Computed values

BaLa2ZnS5 (No. 140)
functional: r²SCAN
magnetic moment per atom: 0.00 μB/atom

YbAg8 (No. 139)
functional: r²SCAN
formation energy from the elements: -0.06 eV atom⁻¹